Calculated properties

When a C atom (in CHO2; bonded to H and 2 O) of reacted HCOOH (split into CHO2 (on Y) and H (on O)) on bixbyite-phase Y2O3 (111) surface after fluorination (3.1 × 10¹⁴ bridging F atoms/cm²) (coverage 0.52 per nm²) is calculated with r2SCAN on r2SCAN+rVV10 geometries (remark: other products may be lower), the Bader charge on C in the ground state is 1.67 e.
When a C atom (in CO; bonded to O, and to Al of the surface) of the adsorbed product of the step Ni(CO)4 → Ni(CO)3* + CO* on bare Al(111) surface (coverage 0.91 per nm²) is calculated with r2SCAN on r2SCAN+rVV10 geometries (remark: the product may have lower forms), the Bader charge on C in the ground state is 0.60 e, the Q_Bader of C (final state, incl. core-hole charge) is -0.06 e and the Bader electrons gained by the adsorbate upon core-hole creation (overestimates the charge transfer) is 1.11.
When a C atom (in C8H25HfN4; bonded to 3 H and N; one of 8 alike) of reacted Hf(NMe2)4 (split into C6H18HfN3 (on O) and C2H7N (with H from the slab, with no bond to the surface)) on AlN(10-10), with one OH on each top Al and one H on each top N (coverage 1.08 per nm²) is calculated with r2SCAN on r2SCAN+rVV10 geometries (remark: the surface is metastable, as it has a lower form; other products may be lower), the Bader charge on C in the ground state is 0.41 e, the Q_Bader of C (final state, incl. core-hole charge) is -0.74 e, the Bader electrons gained by the adsorbate upon core-hole creation (overestimates the charge transfer) is 0.12 and the range of initial-state C 1s core-level shifts among like atoms (max − min) is 0.70 eV.
We ran r2SCAN on r2SCAN+rVV10 geometries on a surface C atom (bonded to 3 C, and to B of the adsorbate; 0.1 Å above the adsorbate-free surface's top heavy atom) beside reacted BCl3 (split into BCl2 (on C) and Cl (on C)) on clean, symmetrically dimerized (2×1) diamond(100) surface (coverage 0.99 per nm²) (remark: other products may be lower) and found that its Bader charge on C in the ground state is -0.59 e and its Q_Bader of C (final state, incl. core-hole charge) is -1.23 e.
When a surface C atom (bonded to 2 H, and to N of the adsorbate; 0.9 Å above the adsorbate-free surface's top heavy atom) beside reacted atomic N (turned into CH3N (with CH3 from the slab, on Si)) on amorphous SiO2 surface with Si-CH3 species at an areal density of 4.1 nm⁻² (coverage 0.69 per nm²) is calculated with r2SCAN on r2SCAN+rVV10 geometries (remark: one small patch, and a learned potential made the glass; other products may be lower), the Bader charge on C in the ground state is 0.34 e, the Q_Bader of C (final state, incl. core-hole charge) is -0.57 e, the ground-state spin moment on the carbon atom is 0.41 μ_B and the local spin magnetic moment on C in the core-hole state is 0.34 μ_B.
We ran r²SCAN on the (Al_Si + As_Si) complex in 4H-SiC (4H polytype, charge 0, on the Si site with 4 C at 1.89 to 1.90 Å and the Si site with 4 C at 1.88 to 1.89 Å, atom: C with 2 Si at 1.87 Å, 1 As at 1.89 Å and 1 Al at 1.99 Å, 1.9 Å from the defect) and found that its ground-state Bader charge of C is -2.27 e and its C Bader charge variation ΔQ with respect to the perfect lattice is 0.46 e.
We ran r2SCAN on r2SCAN+rVV10 geometries on a C atom (in a molecule with no bond to the surface; bonded to 3 H and C; one of 6 alike) of intact adsorbed 2,2,6,6-tetramethyl-3,5-heptanedione (enol) on β-Si3N4 (0001) facet functionalized with NH2 at 6.0/nm² and NH at 6.0/nm² (coverage 0.67 per nm²) and found that its Bader charge on C in the ground state is -0.03 e, its Q_Bader of C (final state, incl. core-hole charge) is -1.11 e, its Bader electrons gained by the adsorbate upon core-hole creation (overestimates the charge transfer) is 0.06 and its range of initial-state C 1s core-level shifts among like atoms (max − min) is 0.37 eV.
We ran r2SCAN on r2SCAN+rVV10 geometries on a C atom (bonded to H and 2 C, and to 2 Mo of the surface; C-C 1.52 Å, C-surface Mo 2.36 to 2.41 Å) of intact adsorbed CoCp2 on bare Mo(110) surface (coverage 0.89 per nm²) (remark: partly dissociated, with a bond stretched by over 18%) and found that its Bader charge on C in the ground state is -0.44 e, its Q_Bader of C (final state, incl. core-hole charge) is -1.18 e and its Bader electrons gained by the adsorbate upon core-hole creation (overestimates the charge transfer) is 0.82.